Calculated properties

r²SCAN predicts that La2Rh7 (space group R-3m, No. 166) has a formation energy of -0.48 eV/atom.

r²SCAN predicts that Y12Cu5Bi (space group Immm) has a net magnetic moment of 0.00 μB/atom.